Computed values

the learned potential PET-OMATPES, at its own relaxed structure and not DFT's gives Mn2MoF7 [C2/m] a volume, as a learned potential alone relaxes it of 15.55 Å³ per atom, a formation energy, as a learned potential alone relaxes it of -2.730 eV per atom and an energy above rivals, as a learned potential alone relaxes it of 63 meV per atom.
the learned potential PET-MAD, at its own relaxed structure and not DFT's predicts that La7Pt4As6 [R3m] has a volume, as a learned potential alone relaxes it of 25.77 Å³ per atom, a formation energy, as a learned potential alone relaxes it of -1.546 eV per atom and an energy above rivals, as a learned potential alone relaxes it of 32 meV per atom.
the learned potential PET-MAD, at its own relaxed structure and not DFT's predicts that KTl4Te3 [I4/mcm] has a volume, as a learned potential alone relaxes it of 33.74 Å³ per atom, a formation energy, as a learned potential alone relaxes it of -0.537 eV per atom and an energy above rivals, as a learned potential alone relaxes it of 21 meV per atom.
a learned potential, which relaxed it where DFT didn't predicts that Be5Si2B4 [P-42m] has a volume, as a learned potential alone relaxes it of 9.16 Å³ per atom, a formation energy, as a learned potential alone relaxes it of 0.094 eV per atom and an energy above rivals, as a learned potential alone relaxes it of 158 meV per atom.